Computed values

Compound & Symmetry & Method & Remark & Density of states within about 0.2 eV of the Fermi energy [states/eV per atom] \\
\hline
Fe3B & Cmcm & GGA-PBEsol & doubtful & 0.910 \\
orthorhombic vanadium tantalum silicide (VTa2Si6) & Fmmm, No. 69 & GGA-PBE & - & 0.343 \\